Computed values

According to DD-PBE0 on HSE06 geometries, a vacancy–vacancy defect pair (V_O–V_Al) in θ-Al₂O₃ (charge -2, spin 1/2, on the Al site with 4 O at a mean 1.77 Å and the O site with 3 Al at a mean 1.83 Å, about Cs symmetry, nucleus: Al with 5 O at 1.85 to 1.99 Å, with the most spin, mean of 2 alike) has an aluminum-27 nuclear quadrupole coupling eQV_zz/h of 5.87 MHz and a Voronoi spin population of the atom of 0.306 electrons. According to PBEsol on HSE06 geometries, a Cl dopant on a N site (Cl_N) in w-AlN (charge -1, spin 1/2, about Cs symmetry, nucleus: Al with 4 N at 1.92 to 2.03 Å, 2.69 Å from the atom with the most spin) (remark: the sign means little, as η is near 1) has an aluminum-27 nuclear quadrupole coupling eQV_zz/h of -1.93 MHz.